r2SCAN gives aluminium vanadate [C2/m] a ΔHf of -2.85 eV per atom.
When Cs2ZrCl6 (cubic, Fm-3m) is measured, the density is 3.33 g/cm³. HSE06 predicts that Cs2ZrCl6 [P-3m1] has a lattice parameter a of 7.416 Å, a cell parameter along the c axis of 6.229 Å, a density ρ of 3.188 g cm⁻³, a mean nearest-neighbour (NN) spacing of 2.748 Å, a shortest Zr–neighbor distance in the first coordination shell of 2.472 Å and a longest Zr–neighbour distance in the first coordination sphere of 2.472 Å.
AM05 predicts that ordered Cd0.25Zn0.75Se0.5Te0.5 [Pm] has a calculated bandgap energy of 0.69 eV.
WC gives BaMg2O3 [Immm] a ΔHf of -2.87 eV per atom.
rev-vdW-DF2 gives HfTiRuPtSb2 [Cc] (+2.4% uniaxial strain along [010], other dimensions held) a calculated bandgap energy of 0.86 eV.
MACE-MPA-0 (machine-learned potential) predicts that Ba3SiSe3SO [Cm] has a ΔHf of -1.83 eV per atom.
N12 predicts that Al2CuZr2 [P4/mbm] has a calculated bandgap energy of 0.00 eV.
HSE06 predicts that ordered BeCd0.5Zn0.5SeS [C2] has a lowest optical-branch frequency at the BZ center (negative for an imaginary mode) of 90.76 cm-1.